Calculations on TiIn3 (space group I4/mmm, No. 139) with r²SCAN (remark: without LO-TO splitting) yield a highest phonon wavenumber at q = 0 (without LO–TO splitting) of 196 cm⁻¹.